Calculated properties

Crystal & Symmetry & Method & Remark & Formation enthalpy [eV atom⁻¹] \\
\hline
Al1 Co1 Mg2 & P6$_{3}$/mmc, no. 194 & AM05 & - & -0.03 \\
Cu1 Fe1 Zr3 & Fmmm, no. 69 & GGA-PBEsol & - & -0.12 \\
Hf1 Rh8 Zn3 & P3m1, no. 156 & DFT-LDA & doubtful: it includes the strain energy of another functional's geometry & -0.11 \\
Nb7 Pt1 & I4/mmm, no. 139 & r²SCAN & - & -0.22 \\
Re5Ag3 & Cmm2 & rMS-RPBEl & doubtful: it includes the strain energy of another functional's geometry & 0.48 \\
Pt3 Se2 & R32, no. 155 & HSE & - & -0.18 \\
Ag3 Ir3 Ru2 & Pmm2, no. 25 & GGA-PBEsol & - & 0.43 \\
Ni5 Pd1 & P$\bar{6}$2m, no. 189 & RPA@PBEsol & doubtful: it includes the strain energy of another functional's geometry & 0.01 \\